First-principles data

## Re_Ti substitutional defect in amorphous Ti35Al15N50, arithmetic mean over sites
DFT-r2SCAN results
remark: not checked against measurements; a learned potential made the glass; some hops differ from the host atom's; some hops don't start from their lowest state; sites were chosen for an easy hop of the host's atom
energy gained on bringing a Ti vacancy from far away to a neighbouring site: -0.03 eV
ΔQ relative to Ti self-diffusion (ΔEm − Eb, vacancy mechanism, Eb > 0 for attraction): 0.23 eV

## a-InGaO (In:Ga = 1:5), O atom (bonded to 3 Ga at 1.81 to 1.88 Å), defect-free, melt-quenched sample 8
DFT-r2SCAN results
remark: such values missed their lab check; a learned potential made the glass
¹⁷O NMR quadrupolar coupling parameter C_Q: 5.92 MHz
quadrupolar asymmetry parameter ηQ: 0.11

## 1L Al2Se2Te (α-In2Se3 prototype, bottom→top Se-Al-Te-Al-Se), AbCaB form, metals in octahedral sites and middle anion centred, fixed polar-phase cell
DFT-r2SCAN results
remark: not checked against measurements
total energy referenced to the polar state: 134.73 meV per 5-atom cell

## Al_Ga point defect close to the interface of amorphous Al2O3 on amorphous InGaZnO4, 2.2 Å into the amorphous InGaZnO4 from interface 1, at a site bonded to 5 O, Fermi level at the VBM of amorphous InGaZnO4, against fcc Al and α-Ga
DFT-HSE06 results
remark: one site in one model; a hybrid's energy for a metal is a doubtful reference; not checked against measurements
ΔEf, charge state 0: -2.88 eV

## vitreous La2Hf2O7, reaction La-O + NH3 → La-NH2 + H-O of one molecule with one La-O bond, one site picked for a low TS, d(La–O) = 2.43 Å, CN(attacked La) = 5 O, CN(leaving O) = 1 Hf + 2 La, angles to the bond at O = 118°, 129°
rev-vdW-DF2 on r2SCAN+rVV10 geometries results
remark: not checked against measurements; a learned potential made the glass; other bonds change too; the search is unsure in glasses with a metal
pre-reactive complex energy relative to the separated reactants (free molecule and empty glass): 0.12 eV

## orthorhombic iridium monosilicide (space group #62), W substituting for Si, chemical-potential range limited by precipitation of the pure elements or by vacancies forming spontaneously, without other compounds as competing phases
DFT-r2SCAN results
remark: not checked against measurements
heat of solution of bulk tungsten at the Ir-rich limit: 1.04 eV
heat of solution of bulk tungsten at the Si-rich limit: 2.51 eV

## reaction Mo(CH2CHCH2)Cp(CO)2* → Mo(cyclo[CCHCHCHCH])(CH2CHCH2)(CO)2* + H* on Mo(321) precovered with 6.6 CO per nm², periodic surface cell of 1.67 square nanometres
RPBE//rev-vdW-DF2 results
remark: the barrier may be far too high, as the path may not begin at the reactant's lowest pose; the barrier may be too low, as DFT didn't follow the whole path; the clean surface was searched harder than the layer
transition-state energy relative to that on the clean surface, both referenced to the gas phase: 2.27 eV

## clean AlN(10-10) surface, ordered monolayer of the phosphonic acid C11H23O3P (R-PO(OH)2 → RPO3H* + H*, R = undec-10-enyl, H* on a surface anion)
optB88-vdW on rev-vdW-DF2 geometries results
remark: not checked against measurements; a small difference, which magnifies errors; at one density or more, protons moved, so the layer isn't quite the equation's product
ΔE per added molecule (2.59 → 3.24 molecules/nm², ΔE < 0 favorable): -8.1 eV

## Ru(0001) with hcp-site O at one-quarter-monolayer coverage in a (2×2) arrangement, band of the bend of CH bonded to two C and Ru (the 3rd highest in wavenumber of 7 such; 2 modes per cell) at the reacting site after the step RuCp2 → Ru(C5H5)* + C5H5*, slab model with a cell area of 1.0 nm²
r2SCAN+rVV10 results
remark: not checked against measurements; the product may have lower forms
out-of-plane IR intensity per cell: 0.0 km/mol

## α-alumina, In substituting for Al, total magnetic moment 1 μB for q = -1 and 0 μB for q = -2
DD-r2SCAN results
remark: one charge is never the lowest (negative U)
generalized coordinate change ΔQ, charge states -1/-2: 2.49 amu^½ Å
maximum displacement of any atom between the q = -1 and q = -2 geometries: 0.19 Å

## HfO2:Mg (Pca2₁, 6.25% cation-site substitution, 3.12% of O sites vacant for charge balance), (111) film with εxx = εyy = 0% in the film plane, one Hf30Mg2O62 SQS supercell, homogeneous reversal via space group Pbcm, O atoms traversing the cation planes
r2SCAN+rVV10 results
average anion displacement during polarization switching, measured against the cations: 0.735 Å
effective charge per anion over the polarisation reversal path: -2.01 e

## the aqueous cleavage of the Ge-O bond of Ge(OH)-OGeOH (a cluster model of GeO) by HCl, 3 further explicit waters, etchant at 1 mol/L, its parts already together, associative path
r2SCAN-D4/SMD//B3LYP-D4 results
remark: this method missed its lab check; the change with temperature is unreliable
log10 of the per-bond transition state theory rate in s⁻¹ at 80 °C with 1 M preformed etchant complex: 8.9

## amorphous phase of In-Ga-Zn-O with 2:1:3 cation stoichiometry, O atom (of a hydroxyl; neighbours Zn at 2.01 Å (which has 5 O), Zn at 2.01 Å (4 O), Zn at 2.02 Å (4 O); H at 0.971 Å; 0.97 Å from the defect) at interstitial H (charge +1; as a hydroxyl; nearest metals Zn at 2.2 Å, Zn at 2.4 Å, Zn at 2.4 Å, Zn at 2.5 Å and Zn at 3.2 Å), convolved with a 1 eV broadening function, energies calibrated on the observed peak of ZnO
r2SCAN with a full core hole results
remark: not checked against measurements; a learned potential made the glass; includes a lasting rearrangement of the glass
absolute height of the 1st of 2 peaks in the oxygen K-edge absorption spectrum: 0.98 Mb
X-ray absorption cross-section σ at the 2nd of 2 O K-edge peaks: 1.27 Mb

## gaseous RuF(NH2), name: amidofluororuthenium
G0W0@ωB97X-D3(BJ)//ωB97X-D3(BJ) results
remark: not checked against measurements
negative of the energy of occupied level 19 relative to vacuum, counted from the highest, degenerate levels grouped: 34.1 eV

## (2×1) phase of Cl-covered Ge(001), reaction GeCl2(g) + Cl* → GeCl3* (insertion in a surface bond) at a surface Ge atom, 2.56 nm² simulation cell
transition-state theory on ωB97M-V//r2SCAN+rVV10 with a CCSD(T) cluster correction results
remark: not checked against measurements
log₁₀ of the rate of crossing the barrier from the gas, per free site, in s⁻¹, at p = 1 Torr and T = 300 °C: -3.0
log₁₀ of the rate of crossing the barrier from the gas, per free site, in s⁻¹, at p = 1 Torr and T = 400 °C: -2.4
log₁₀ of the rate of crossing the barrier from the gas, per free site, in s⁻¹, at p = 1 Torr and T = 500 °C: -1.9
log10(k/s⁻¹) from the adsorbed state at 300 °C: 5.7
log10(k/s⁻¹) from the adsorbed state at 400 °C: 6.6
log10(k/s⁻¹) from the adsorbed state at 500 °C: 7.3

## cubic platinum dialuminide (space group #225), Cu substituting for Pt, chemical-potential range limited by precipitation of the pure elements or by vacancies forming spontaneously, without other compounds as competing phases
RPBE on r2SCAN geometries results
remark: not checked against measurements
heat of solution of bulk copper at the Pt-rich limit: 2.09 eV
heat of solution of bulk copper at the Al-rich limit: -0.55 eV

## aqueous-phase hydrolysis of the Si-O linkage by H3O⁺ in the Si(OH)2F-OSi(OH)3 cluster representing SiO2, plus 2 explicit H2O, etchant conc. 1 M, proceeding associatively
PBE0-D3(BJ)/SMD//B3LYP-D4 results
remark: this method missed its lab check; probably too high, as the hydronium must stay beside the bond
ΔG‡(25 °C, largest rise from reactants or any earlier minimum): 83.8 kJ mol⁻¹
base-10 logarithm of the per-bond Eyring rate in s⁻¹ at 25 °C and an etchant concentration of 1 mol L⁻¹: -1.9

## amorphous phase of In-Ga-Zn-O with 10:1:1 cation stoichiometry, O atom (bonded to 4 In; 3.31 Å from the defect) at an O vacancy (charge +2; the missing O was bonded to 2 In and 1 Zn; nearest metals Zn at 1.7 Å, In at 2.5 Å, In at 2.6 Å, In at 3.4 Å and In at 3.5 Å)
DFT-r2SCAN results
remark: not checked against measurements; a learned potential made the glass; without the cell's charged background, about 0.2 eV higher per unit of positive charge; with the core hole its sign may differ
O 1s BE shift (initial state only) vs. mean O BE of the defect-free film: 0.06 eV
defect-induced initial-state shift in the O 1s binding energy of the same atom: 0.05 eV

## aqueous cleavage of the B-O bond of B(OH)F-OSi(OH)3 (a cluster model of borosilicate glass) by HO2⁻ (keeping its O-O bond), plus 3 explicit H2O, etchant conc. 1 M, proceeding associatively
LC-ωPBE-D3(BJ)/SMD//B3LYP-D4 results
remark: this method missed its lab check; the change with temperature is unreliable
base-10 logarithm of the per-bond Eyring rate in s⁻¹ at 80 °C and an etchant concentration of 1 mol L⁻¹: 0.4

## ZnF2 surface with (101) orientation, reaction Zn* + 2 F* + Hhfac(g) → Zn vacancy + ZnF(hfac)(g) + HF(g) at a top Zn atom (originally bonded to 5 F), in-plane supercell area: 1.32 nm2
ωB97M-V//r2SCAN+rVV10 results
remark: r2SCAN+rVV10 missed its lab check on which materials etch
overall reaction energy per removed atom: 3.07 eV

## amorphous In-Ga-Zn oxide (In:Ga:Zn = 2:3:1), Ga atom (bonded to 4 O; 3.51 Å from the defect) at interstitial H (charge +1; as a hydroxyl; nearest metals In at 2.5 Å, In at 2.6 Å, In at 2.8 Å, In at 2.9 Å and Ga at 3.1 Å)
HSE06 on r2SCAN geometries results
remark: such values missed their lab check; a learned potential made the glass
quadrupole interaction constant C_Q of the ⁷¹Ga nucleus: 12.1 MHz

## wurtzite BeO (space group P63mc), B on Be's site, net spin 1 μB at charge -2 and 0 μB at charge -3, in a metastable form at charge -2
DFT-HSE06 results
remark: one charge is never the lowest (negative U); such values missed their lab check
relaxation energy in charge state -2, from the equilibrium geometry of charge state -3: 2.41 eV
relaxation energy in charge state -3, from the equilibrium geometry of charge state -2: 2.52 eV

## amorphous In-Ga oxide (In:Ga = 1:2), O atom (bonded to 2 In and 1 Ga; 2.82 Å from the defect) at an O vacancy holding one H (charge +1; as H on metal; the missing O was bonded to 1 In and 2 Ga; nearest metals Ga at 1.7 Å, In at 2.0 Å, Ga at 2.6 Å, Ga at 3.3 Å and In at 3.4 Å)
LAK on r2SCAN geometries results
remark: such values missed their lab check; a learned potential made the glass
¹⁷O NMR quadrupolar coupling parameter C_Q: 5.05 MHz

## zincblende zinc selenide (space group #216), Ge substituting for Se
DFT-r2SCAN results
nearest-neighbor Ge-Se distance (charge state +4): 2.58 Å
displacement of Ge from the lattice site in charge state +4: 1.97 Å